Simulation summary

Q: What does G0W0@ωB97X-D3(BJ)//ωB97X-D3(BJ) give for gaseous CF3COF (name: trifluoroacetyl fluoride) (remark: not checked against measurements)?
A: The binding energy of occupied level 9 (counted from the highest, with levels of like energy grouped) is 21.4 eV, the binding energy of occupied level 10 (counted from the highest, with levels of like energy grouped) is 23.0 eV, the binding energy of occupied level 11 (counted from the highest, with levels of like energy grouped) is 25.9 eV, the binding energy of occupied level 12 (counted from the highest, with levels of like energy grouped) is 34.8 eV, the binding energy of occupied level 13 (counted from the highest, with levels of like energy grouped) is 39.5 eV and the binding energy of occupied level 14 (counted from the highest, with levels of like energy grouped) is 40.2 eV.

Q: What does G0W0@ωB97X-D3(BJ)//ωB97X-D3(BJ) give for gaseous CFCl2Br (name: bromodichlorofluoromethane) (remark: not checked against measurements)?
A: The binding energy of occupied level 9 (counted from the highest, with levels of like energy grouped) is 21.8 eV, the binding energy of occupied level 10 (counted from the highest, with levels of like energy grouped) is 25.6 eV, the binding energy of occupied level 11 (counted from the highest, with levels of like energy grouped) is 26.1 eV, the binding energy of occupied level 12 (counted from the highest, with levels of like energy grouped) is 28.6 eV and the binding energy of occupied level 13 (counted from the highest, with levels of like energy grouped) is 39.5 eV.

Q: What does G0W0@ωB97X-D3(BJ)//ωB97X-D3(BJ) give for gaseous CF3CHO (name: trifluoroacetaldehyde) (remark: not checked against measurements)?
A: The binding energy of occupied level 9 (counted from the highest, with levels of like energy grouped) is 21.0 eV, the binding energy of occupied level 10 (counted from the highest, with levels of like energy grouped) is 22.6 eV, the binding energy of occupied level 11 (counted from the highest, with levels of like energy grouped) is 25.3 eV, the binding energy of occupied level 12 (counted from the highest, with levels of like energy grouped) is 34.1 eV and the binding energy of occupied level 13 (counted from the highest, with levels of like energy grouped) is 39.0 eV.